Computed values

MoBe3B2 [P6/mmm, hexagonal]; DFT-PBEsol; formation energy per atom -0.1 eV atom⁻¹